Calculated properties

With r²SCAN, we obtain for a neutral W monovacancy (V_W) in Nb6 Rh1 W1 (I4/mmm) (32-atom cell, from the pure elements) a formation energy of 2.23 eV.
Calculations on a Ni3 Se4 Te2(110) slab (C2/m) (3.6 Å film) with PBEsol+DMFT yield a long-time d-shell moment in the paramagnet (maximum over sites) of 0.211 μ_B, a maximum instantaneous local moment of a d shell of 1.018 μ_B and a ratio of the quasiparticle effective mass to the band mass of 1.478.